## single H_Si defect 1.5 Å beneath the Si-terminated IrSi(011) surface, b < a < c, H at the edge of the vacancy, including the vacancy formation energy
rev-vdW-DF2 results
remark: this method missed its lab check on pure metals
H-for-Si substitution energy vs. ½ H2(g) and bulk Si: 2.62 eV

## HfZrO4 (Pc), F on O's site next to Ga on Hf's site, polar orthorhombic phase, Hf and Zr in alternate (001) planes, charge +1, spin 1/2, on the O site with 2 Hf and 1 Zr at a mean 2.11 Å, about C1 symmetry, nucleus: Hf with 7 O at 2.01 to 2.40 Å, 2.4 Å from the atom with the most spin
HSE06 results
remark: a lower, rearranged state exists; the isotropic part lacks core polarization
hafnium-177 hyperfine interaction tensor eigenvalue closest to zero: -9.25 MHz
intermediate-magnitude principal value of the ¹⁷⁷Hf hyperfine tensor: -9.79 MHz
largest-magnitude principal value of the ¹⁷⁷Hf hyperfine tensor: -11.5 MHz

## SnO2 (space group P42/mnm) with 1.04% of the O atoms replaced by Se (5.7×10²⁰ cm⁻³), neutral dopants repeated periodically, r2SCAN lattice constants of the undoped host, site symmetry m (Cs), SOC neglected
LAK on r2SCAN geometries results
remark: not checked against measurements; another form is close in energy, and other methods may prefer it
conduction band velocity renormalization v/v_undoped at the nominal Fermi level for one electron per dopant (corrected for Brillouin-zone folding): 0.99
spectral weight of the unfolded conduction band at the level corresponding to one electron per dopant: 98 %
Se-projected weight of the conduction band at the EF expected for one electron per dopant: 0.8 %
pre-doping CB weight on the replaced atom at EF for 1 e⁻ per dopant: 0.4 %

## Ga1 P1, Pd incorporated on the Ga sublattice
HSE06 results
remark: less sure for a partly filled d or f shell; a charge may not be stable
(2−/3−) CTL above the VBM: 2.11 eV
(2−/3−) CTL below the CBM: 0.15 eV